Calculated properties

With HSE06 on r²SCAN+rVV10 geometries, we obtain for substitutional Si on the Al site at the 180° domain wall lying in the (21$\bar{3}$0) plane of wurtzite AlN (inversion domain boundary (IDB*) stepping via migration of its kinks, kink spacing 2½ cells, +4% biaxial strain normal to the polar axis, q = +1, 83 Å² of wall per defect) (remark: not checked against measurements; uncorrected for its images' field, which can attract the wall) a defect binding energy at the domain wall, where positive values favour binding of 0.071 eV and a magnitude of the defect energy difference between the two domains of 0.000 eV. With LDA on r²SCAN+rVV10 geometries, we obtain for Y in place of Hf at the 180° domain wall on (100) in polar orthorhombic (Pca21) Hf0.5Zr0.5O2 (with the tetragonal pattern reversed and the polar layers in register, cations ordered in planes that alternate along c, charge -1, defect at (0, 0, 0) of the non-polar parent's cell, one defect per 51 Å² of wall) (remark: not checked against measurements; uncorrected for its images' field, which can attract the wall) a defect binding energy at the domain wall, where positive values favour binding of 0.111 eV and a magnitude of the defect energy difference between the two domains of 0.002 eV. With HSE06 on r²SCAN+rVV10 geometries, we obtain for Zr substituting for Hf at the 180° domain wall on (010) in ferroelectric orthorhombic (Pca2_1) HfO$_2$ (with the tetragonal pattern reversed and the polar layers in register, which is locally Pbca, at -2% biaxial strain across the polar axis, charge 0, defect at (0, 0, 0) of the non-polar parent's cell, one defect per 52 Å² of wall) (remark: not checked against measurements) a defect binding energy at the domain wall, where positive values favour binding of 0.001 eV and a magnitude of the defect energy difference between the two domains of 0.001 eV. With r²SCAN+rVV10, we obtain for substitutional Ta on the Ga site at the 180° domain wall lying in the (10$\bar{1}$0) plane of wurtzite GaN (IDB* boundary (zigzag), defect carrying charge +2, sheet density of one defect per 99 Å²) (remark: not checked against measurements; uncorrected for its images' field, which can attract the wall) a defect binding energy at the domain wall, where positive values favour binding of 0.204 eV and a magnitude of the defect energy difference between the two domains of 0.000 eV. With r²SCAN+rVV10, we obtain for an O vacancy at the 180° domain wall on (010) in polar orthorhombic (Pca2₁) HfO$_2$ (defect with charge +2 at (0.25, 0.25, 0.25) of the nonpolar parent unit cell, 4-coordinate oxygen site, one per 53 Å² of a Pbca-like wall that reverses the tetragonal pattern and keeps the polar layers in register) (remark: not checked against measurements; uncorrected for its images' field, which can attract the wall) a defect binding energy at the domain wall, where positive values favour binding of -0.004 eV and a magnitude of the defect energy difference between the two domains of 0.000 eV. With LDA on r²SCAN+rVV10 geometries, we obtain for Si substituting for Hf at the 180° domain wall on (100) in ferroelectric orthorhombic (Pca2_1) Hf$_{0.5}$Zr$_{0.5}$O$_2$ (with the tetragonal pattern reversed and the polar layers in register, cations ordered in planes that alternate along c, charge 0, defect at (0, 0, 0) of the non-polar parent's cell, one defect per 51 Å² of wall) (remark: not checked against measurements; the defect partly reverses its neighbours; the wall doesn't stay at some places; the wall slides freely from some places) a defect binding energy at the domain wall, where positive values favour binding of 0.014 eV. With r²SCAN+rVV10, we obtain for H substituting for O at the 180° domain wall on (010) in ferroelectric orthorhombic (Pca2_1) HfO$_2$ (tetragonal mode in phase across the wall, in-register polar layers, +1 charge state, defect position (0.25, 0.75, 0.25) in nonpolar parent cell units, O site of coordination number 3, one defect every 53 Å² of wall) (remark: not checked against measurements; uncorrected for its images' field, which can attract the wall) a defect binding energy at the domain wall, where positive values favour binding of 0.045 eV and a magnitude of the defect energy difference between the two domains of 0.007 eV. With HSE06 on r²SCAN+rVV10 geometries, we obtain for Mg substituting for Zr at the 180° domain wall on (010) in ferroelectric orthorhombic (Pca2_1) ZrO$_2$ (DW type: locally Pbca with tetragonal pattern inverted and no polar-layer offset, charge: -2, defect position in nonpolar parent cell: (0, 0, 0), DW area per defect: 54 Å²) (remark: not checked against measurements; uncorrected for its images' field, which can attract the wall) a defect binding energy at the domain wall, where positive values favour binding of 0.045 eV and a magnitude of the defect energy difference between the two domains of 0.001 eV. With r²SCAN on r²SCAN+rVV10 geometries, we obtain for substitutional P on the N site at the 180° domain wall lying in the (21$\bar{3}$0) plane of wurtzite AlN (IDB* domain wall, kink-to-kink distance 2½ cells, step carried by the kinks already present, charge state q = 0, planar defect density of 1 per 82 Å² of wall) (remark: not checked against measurements; a deeper place may be missing) a defect binding energy at the domain wall, where positive values favour binding of 0.057 eV. With LDA on r²SCAN+rVV10 geometries, we obtain for substitutional Mg on the Al site at the 180° domain wall lying in the (21$\bar{3}$0) plane of wurtzite AlN (inversion domain boundary (IDB*) stepping via migration of its kinks, kink spacing 2½ cells, +4% biaxial strain normal to the polar axis, q = -1, 83 Å² of wall per defect) (remark: not checked against measurements; uncorrected for its images' field, which can attract the wall) a defect binding energy at the domain wall, where positive values favour binding of 0.130 eV and a magnitude of the defect energy difference between the two domains of 0.001 eV. Calculations on substitutional O on the N site at the 180° domain wall lying in the (10$\bar{1}$0) plane of wurtzite AlN (+2% in-plane (0001) biaxial strain, zigzag inversion domain wall IDB*, charge +1, wall coverage of one defect per 93 Å²) with r²SCAN on r²SCAN+rVV10 geometries (remark: not checked against measurements; uncorrected for its images' field, which can attract the wall) yield a defect binding energy at the domain wall, where positive values favour binding of 0.116 eV and a magnitude of the defect energy difference between the two domains of 0.000 eV. With LDA on r²SCAN+rVV10 geometries, we obtain for polar orthorhombic Pca2₁ Hf$_{0.5}$Zr$_{0.5}$O$_2$ with Al on an Hf site paired with a vacant O site at the 180° domain wall on (010) (with the tetragonal pattern reversed and the polar layers in register, which is locally Pbca, cations ordered in planes that alternate along c, charge +1, defect at (0, 0, 0) and (0.25, -0.25, 0.25) of the non-polar parent's cell, 3-fold O site, one defect per 53 Å² of wall) (remark: not checked against measurements; uncorrected for its images' field, which can attract the wall) a defect binding energy at the domain wall, where positive values favour binding of -0.002 eV and a magnitude of the defect energy difference between the two domains of 0.001 eV. Calculations on N substituting for O at the 180° domain wall on (010) in ferroelectric orthorhombic (Pca2_1) HfO$_2$ (defect with charge -1 at (0.25, 0.75, 0.25) of the nonpolar parent unit cell, 3-coordinate oxygen site, one per 53 Å² of a Pbca-like wall that reverses the tetragonal pattern and keeps the polar layers in register) with r²SCAN on r²SCAN+rVV10 geometries (remark: not checked against measurements; uncorrected for its images' field, which can attract the wall) yield a defect binding energy at the domain wall, where positive values favour binding of 0.056 eV and a magnitude of the defect energy difference between the two domains of 0.000 eV. Calculations on Sr substituting for Hf at the 180° domain wall on (100) in ferroelectric orthorhombic (Pca2_1) HfO$_2$ (DW type: tetragonal pattern conserved with no polar-layer offset, charge: -2, defect position in nonpolar parent cell: (0, 0, 0), DW area per defect: 51 Å²) with PBEsol on r²SCAN+rVV10 geometries (remark: not checked against measurements; the fixed cell favours places midway through a step; uncorrected for its images' field, which can attract the wall) yield a defect binding energy at the domain wall, where positive values favour binding of 0.162 eV. Calculations on Fe in place of Ti paired with a vacancy of O at the head-to-tail 90° domain wall on (101) in tetragonal PbTiO3 (charge +1, defect at (0.5, 0.5, 0.5) and (1, 0.5, 0.5) of the non-polar parent's cell, one defect per 89 Å² of wall) with HSE06 on r²SCAN+rVV10 geometries (remark: not checked against measurements; the periodic cell distorts the wall's potential step; uncorrected for its images' field, which can attract the wall) yield a defect binding energy at the domain wall, where positive values favour binding of 0.035 eV and a magnitude of the defect energy difference between the two domains of 0.590 eV. With PBEsol on r²SCAN+rVV10 geometries, we obtain for W substituting for Hf at the 180° domain wall on (010) in ferroelectric orthorhombic (Pca2_1) HfO$_2$ (DW type: tetragonal pattern conserved with no polar-layer offset, charge: +2, defect position in nonpolar parent cell: (0, 0, 0), DW area per defect: 53 Å²) (remark: not checked against measurements; uncorrected for its images' field, which can attract the wall) a defect binding energy at the domain wall, where positive values favour binding of 0.577 eV and a magnitude of the defect energy difference between the two domains of 0.001 eV.